DFT results

crystal	system	theory	remark	result
an isolated pair of neutral P and As atoms	lowest electronic state found, head-on collision, by centre-of-mass energy	scalar-relativistic MP2	not checked against measurements	distance of closest approach (at 1000 eV) 0.499 Å; distance of closest approach (at 3000 eV) 0.3287 Å
isolated F⁰–Lu⁰ atom pair	collision: head-on, energy: CM frame, electronic state: lowest found	scalar-relativistic LDA	not checked against measurements	distance of closest approach (at 1 eV) 1.361 Å; distance of closest approach (at 3 eV) 1.328 Å; distance of closest approach (at 10 eV) 1.240 Å; distance of closest approach (at 30 eV) 1.092 Å; distance of closest approach (at 100 eV) 0.878 Å; distance of closest approach (at 300 eV) 0.685 Å